Simulation summary

HSE06 predicts that the (100) surface of NaAg4Cl5 in I4/mmm (3.9 Å film) has a computed bandgap energy of 3.47 eV. HSE03 gives orthorhombic Au₁₂In₃Sb in Fmm2 a computed bandgap energy of 0.00 eV. PBEsol gives tetragonal U₂MoWN₈ in I4/mmm a computed bandgap energy of 0.00 eV. r2SCAN gives triclinic Zr₄ZnCdO in P1̄ a computed bandgap energy of 0.00 eV.